[PBE0-D3(BJ)/SMD//B3LYP-D4] the aqueous cleavage of the Si-N bond of Si(NH2)2F-NHSiH3 (a cluster model of silicon nitride) by water (helped by acetic acid), 3 further explicit waters, etchant at 1 mol/L, associative path (remark: this method missed its lab check; probably overstates the barrier, as another protonated group would leave first; ωB97M-V's Si-N barriers are far below those from measured etch rates): activation free energy at 25 °C (largest rise from the reactants or any earlier minimum, on or off the pathway) = 36.2 kJ/mol, log10 of the Eyring rate constant per bond (s⁻¹) at 25 °C and 1 M etchant = 6.5
[r2SCAN] amorphous InGaZnO4 generated with a cooling rate of 3 K/ps, O vacancy holding one H (charge -1; with two electrons trapped on metals) (remark: not checked against measurements; a learned potential made the glass; without the cell's charged background, about 0.2 eV higher per unit of positive charge; with the core hole its sign may differ; some sites may ionize in a larger cell; some sites include a lasting rearrangement of the glass; most sites are probably less stable than at charge +1): mean of 19 per-site averages of the initial-state O 1s XPS binding energy shift for oxygen within 4 Å of the defect, with respect to the same atoms in its absence = -0.10 eV, defect-induced change in the average initial-state 1s binding energy of the same oxygen atoms within 4 Å of the defect (minimum across 19 sites) = -0.21 eV, maximum over 19 defect sites of the mean initial-state O 1s core-level binding-energy shift of O atoms within 4 Å of the defect, relative to the same atoms without the defect = 0.09 eV
[transition-state theory on CCSD(T)//PBE0-D3(BJ)] gas-phase reaction BiH3 → BiH + H2 (remark: not checked against measurements; the products need a change of spin): log10 of the high-pressure-limit rate constant in s⁻¹ at 200 °C = 1.6, log10 of the high-pressure-limit rate constant in s⁻¹ at 300 °C = 3.7, log10 of the high-pressure-limit rate constant in s⁻¹ at 400 °C = 5.2
[optB88-vdW//r2SCAN+rVV10] amorphous Al2O3 with 7.2 OH/nm², reaction MoCl5 → MoCl4* + Cl* at a full inhibitor layer of butylsilane (bound by SiH3(nBu) + H* → SiC4H11* + H2; 2.7 per nm²), less one molecule per cell,, 1.11 nm² surface unit cell (remark: not checked against measurements; in the adsorbed product the ligand only bridges to the surface; one patch of a glass that a learned potential made; the slab has a lower form): reaction energy to the adsorbed products, relative to the separated reactants = -1.17 eV